Calculated properties

CdB₅O₇F₃ (Cmc2₁, no. 36)
functional: r2SCAN
hole mass (along c): 2.9 m_e
hole mass (along a): 6.5 m_e
hole mass (along b): 8.2 m_e